Simulation summary

Within DFT (PBEsol), Zn substituting for In in delafossite CuInO2 (R-3m) (1 in 7) is found to have a cell spin magnetic moment of 1 μB and a maximum atom-resolved spin moment of 0.115 μB.